First-principles data

formula & symmetry & system & method & calculated VBM–CBM gap [eV] \\
\hline
VB₃ (11-20) & R-3m & 4.4 Å slab & HSE06 & 0.00 \\
CaCdPH & P63mc & (11-20) surface, 6.3 Å film & HISS & 2.29 \\
CuGe₂As₃ (010) & Imm2 & 11.8 Å slab & HISS+SOC & 0.00 \\
Ir₄Co & - & slab cut parallel to the (0001) plane, ~11 Å slab cut parallel to the {111} planes of the cubic parent structure & r2SCAN & 0.00 \\
Co₂Pt₂NiAl (110) & P4mm & 7.6 Å slab & PBEsol & 0.00 \\
WIr & - & (110) film, about 8 Å thick & HSE06 & 0.00 \\
Sr2Ag2ZrSe5 & C2/m & - & r2SCAN & 0.42 \\
Ca₂LaBiO₆ (11-20) & R-3 & 6.0 Å slab & r2SCAN & 1.76 \\